Computed values

- W-for-Ta substitution in amorphous Ta50Si20N30, averaged over the different sites: PBEsol on r2SCAN geometries (remark: not checked against measurements; a learned potential made the glass; the electronic state varies in some hops; sites were chosen for an easy hop of the host's atom) energy barrier for hopping into an adjacent Ta vacancy 1.97 eV, vacancy-hop activation energy relative to Ta self-diffusion (migration barrier difference minus binding energy) 0.13 eV
- Ag-for-Ta substitution in amorphous Ta4N, averaged over the different sites: RPBE on r2SCAN geometries (remark: not checked against measurements; a learned potential made the glass; only 2 sites gave a value; sites were chosen for an easy hop of the host's atom) energy barrier for hopping into an adjacent Ta vacancy 0.85 eV, vacancy-hop activation energy relative to Ta self-diffusion (migration barrier difference minus binding energy) -0.26 eV
- Ir on Ta's site in amorphous TaB2, mean over sites: RPBE on r2SCAN geometries (remark: not checked against measurements; a learned potential made the glass; sites were chosen for an easy hop of the host's atom) energy barrier for hopping into an adjacent Ta vacancy 0.75 eV
- Ge-for-Ta substitution in amorphous TaN, averaged over the different sites: PBEsol on r2SCAN geometries (remark: not checked against measurements; a learned potential made the glass; some hops don't start from their lowest state; some hops end in hardly any well; the glass settled further at some sites; sites were chosen for an easy hop of the host's atom) energy barrier for hopping into an adjacent Ta vacancy 0.37 eV
- Y-for-Ta substitution in amorphous TaN, averaged over the different sites: PBEsol on r2SCAN geometries (remark: not checked against measurements; a learned potential made the glass; other atoms move most in some hops; some hops don't start from their lowest state; sites were chosen for an easy hop of the host's atom) energy barrier for hopping into an adjacent Ta vacancy 0.26 eV, vacancy-hop activation energy relative to Ta self-diffusion (migration barrier difference minus binding energy) -2.29 eV
- Mo on Ta's site in amorphous Ta4N5, mean over sites: DFT-r2SCAN (remark: not checked against measurements; a learned potential made the glass; the electronic state varies in some hops; sites were chosen for an easy hop of the host's atom) energy barrier for hopping into an adjacent Ta vacancy 0.99 eV, vacancy-hop activation energy relative to Ta self-diffusion (migration barrier difference minus binding energy) 0.45 eV
- W-for-Ta substitution in amorphous TaN, averaged over the different sites: DFT-r2SCAN (remark: not checked against measurements; a learned potential made the glass; some hops don't start from their lowest state; sites were chosen for an easy hop of the host's atom) energy barrier for hopping into an adjacent Ta vacancy 1.44 eV
- Al-for-Ta substitution in amorphous Ru50Ta50, averaged over the different sites: DFT-r2SCAN (remark: not checked against measurements; a learned potential made the glass; only 2 sites gave a value; sites were chosen for an easy hop of the host's atom) energy barrier for hopping into an adjacent Ta vacancy 0.47 eV
- Ge on Ta's site in amorphous Ru50Ta50, mean over sites: PBEsol on r2SCAN geometries (remark: not checked against measurements; a learned potential made the glass; only 2 sites gave a value; sites were chosen for an easy hop of the host's atom) energy barrier for hopping into an adjacent Ta vacancy 0.41 eV
- Si-for-Ta substitution in amorphous Ta50N32O18, averaged over the different sites: PBEsol on r2SCAN geometries (remark: not checked against measurements; a learned potential made the glass; some hops don't start from their lowest state; sites were chosen for an easy hop of the host's atom) energy barrier for hopping into an adjacent Ta vacancy 1.31 eV
- Bi-for-Ta substitution in amorphous TaN, averaged over the different sites: RPBE on r2SCAN geometries (remark: not checked against measurements; a learned potential made the glass; some hops end in hardly any well; only 1 site gave a value; sites were chosen for an easy hop of the host's atom) energy barrier for hopping into an adjacent Ta vacancy 0.34 eV
- Rh on Ta's site in amorphous Ta2N, mean over sites: DFT-r2SCAN (remark: not checked against measurements; a learned potential made the glass; only 2 sites gave a value; sites were chosen for an easy hop of the host's atom) energy barrier for hopping into an adjacent Ta vacancy 0.55 eV
- La on Ta's site in amorphous Ta50Si20N30, mean over sites: RPBE on r2SCAN geometries (remark: not checked against measurements; a learned potential made the glass; some hops end in hardly any well; only 1 site gave a value; sites were chosen for an easy hop of the host's atom) energy barrier for hopping into an adjacent Ta vacancy 1.04 eV, vacancy-hop activation energy relative to Ta self-diffusion (migration barrier difference minus binding energy) -1.64 eV
- Al on Ta's site in amorphous TaN, mean over sites: PBEsol on r2SCAN geometries (remark: not checked against measurements; a learned potential made the glass; some hops don't start from their lowest state; some hops end in hardly any well; sites were chosen for an easy hop of the host's atom) energy barrier for hopping into an adjacent Ta vacancy 0.23 eV
- Na-for-Ta substitution in amorphous Ru37Ta37N26, averaged over the different sites: DFT-r2SCAN (remark: not checked against measurements; a learned potential made the glass; some hops end in hardly any well; only 2 sites gave a value; sites were chosen for an easy hop of the host's atom) energy barrier for hopping into an adjacent Ta vacancy 0.44 eV, vacancy-hop activation energy relative to Ta self-diffusion (migration barrier difference minus binding energy) -0.59 eV
- Ru-for-Ta substitution in amorphous Ru50Ta50, averaged over the different sites: PBEsol on r2SCAN geometries (remark: not checked against measurements; a learned potential made the glass; only 2 sites gave a value; sites were chosen for an easy hop of the host's atom) energy barrier for hopping into an adjacent Ta vacancy 1.60 eV